compound, symmetry, system, method, remark, formation energy [eV per atom]
Sn3PtS2Se6, No. 10, -, MACE-MPA-0+D3(BJ) (machine-learned potential), -, -0.41
HgIn2PbI3Cl, P-1, P1 order with 47% unlike pairs, PBEsol, -, -0.63
V3Nb3Ge2Si, No. 189, ferromagnetically ordered, OFR2, doubtful: it includes the strain energy of another functional's geometry, -0.51
CrCu3, Pm-3m, -, PBEsol, not the ground state, 0.29
PtCo5Ni4, P3m1, -, SevenNet-0 (machine-learned potential), -, 0.08
NbAu2, No. 191, -, OFR2, -, -0.18
Cs2Mg2Zn6As3P3, C2, C2 order with 67% unlike pairs, HSE06, -, -0.49
BeZn2Se2Te, No. 156, -, HSE06, -, -0.73
Ba2AgAuTe2F2, No. 115, -, HSE06, -, -2.10
LaCuNb2O7Br, P4/mmm, -, PBEsol, -, -2.52
RhPt5Al4, P4/mmm, -, PBEsol, -, -0.77
C10H7As3, No. 2, -, rVV10, -, 0.19
KRuF6, No. 148, -, r2SCAN, -, -2.38
Hf2TaVS8, P3m1, -, HSE06, doubtful: it includes the strain energy of another functional's geometry, -1.36
wurtzite-stannite Cu2HgGeS4, Pmn21, -, MACE-MPA-0+D3(BJ) (machine-learned potential), -, -0.36
Zr2Nb2Ge3, C2/m, -, PBEsol, -, -0.50